Computed values

MnNiRuSi (manganese nickel ruthenium silicide) (F-43m, No. 216)
functional: r2SCAN
largest atomic moment: 3.60 μB
magnetisation: 1.18 T
size of the spin polarisation at Fermi level: 57 %
lead of parallel spins over the best other order: 53.7 meV per magnetic atom

Lu3TaO7 (P21/c)
functional: r2SCANh
formation energy: -3.70 eV per atom

KSiBS4 (I222, No. 23)
functional: r2SCAN
formation energy: -0.94 eV per atom

NaBS2O8 (P222, No. 16)
functional: r2SCAN
density: 2.62 g/cm³
energy above competing phases: 78 meV/atom
cohesive energy: 4.68 eV/atom